With rev-vdW-DF2, we obtain for the reaction AlFI2* → AlI2* + F* on Al-terminated Ni2Al3(10-11) a Al-F distance in the transition state (breaking bond) of 3.18 Å, a magnitude of the transition state's imaginary frequency (rigid slab) of 34 cm-1, a net Bader charge on the adsorbate in the transition state of -1.55 e and a zero-point correction to the forward barrier of -0.02 eV.

With rev-vdW-DF2, we obtain for the dissociation of adsorbed AlF3 into adsorbed AlF2 and F on Pt(111) a Al-F distance in the transition state (breaking bond) of 3.05 Å, a magnitude of the transition state's imaginary frequency (rigid slab) of 55 cm-1, a net Bader charge on the adsorbate in the transition state of 0.13 e and a zero-point correction to the forward barrier of -0.02 eV.